Q: What does r2SCAN give for an H atom (neighbours In at 2.28 Å (which has 5 O); nearest O at 1.90 and 2.48 Å) with the most spin in its sphere at an O vacancy holding two H (charge +1; as two H on metals; the missing O was bonded to 2 In and 1 Ga; nearest metals Ga at 1.7 Å, In at 2.0 Å, In at 2.4 Å, Ga at 3.3 Å and Zn at 3.9 Å) in amorphous InGaZnO4 of low density (4.75 g/cm³) (remark: a learned potential made the glass; the structure isn't a minimum in HSE06; this form is never the stable one in HSE06)?
A: The Fermi contact term of the ¹H hyperfine interaction is 1088 MHz, the ¹H hyperfine interaction along the principal axis of weakest coupling is 1082 MHz, the ¹H HFCC (intermediate-magnitude principal component) is 1089 MHz and the ¹H hyperfine interaction along the principal axis of strongest coupling is 1092 MHz.

Task: estimate the r2SCAN result for the (As_Si–O_i) defect complex in alpha-quartz SiO2 (P3_221, No. 154) (in the q = -1 charge state).
Answer: QTAIM charge of a single O atom 3.9 Å away from the defect centre -1.62 e and QTAIM charge of a single O atom 5.3 Å away from the defect centre -1.61 e